crystal & symmetry & case & functional & result \\
\hline
Ag8Cu & P-1 & (001) surface, 12.2 Å film & PET-MAD-S 1.6 (machine-learned potential) & surface energy γ 1.11 J/m² \\
NbMo & Pm$\bar{3}$m, cubic & - & DFT-r2SCAN & D(E) averaged from about 0.2 eV below to about 0.2 eV above E$_F$ 0.551 states/eV per atom; mean Fermi speed 8.780 10⁵ m/s \\